Simulation summary

Formula	Space group	Method	Static dielectric constant κ
LiBSnO$_4$	I$\bar{4}$, #82	PBEsol	7.6